Compound, System, Method, Remark, Average reaction energy from zero to this coverage [eV]
"initially bare Al(110), after adsorbing 6.7 I per nm²", "reaction I(g) → I(surface), 0.90 nm² cell", rev-vdW-DF2//r2SCAN+rVV10, r2SCAN+rVV10 missed its lab check, -2.60
"initially bare Si(100), with buckled dimers (p(2×2)), after adsorbing 1.7 H per nm²", "reaction 1/2 H2(g) → H(surface), 1.18 nm² cell", RPBE//r2SCAN+rVV10, r2SCAN+rVV10 missed its lab check on metals, -0.84
"initially bare Cu(110), after adsorbing 1.4 Cl per nm²", "reaction 1/2 Cl2(g) → Cl(surface), 0.72 nm² cell", RPBE//r2SCAN+rVV10, r2SCAN+rVV10 missed its lab check, -1.84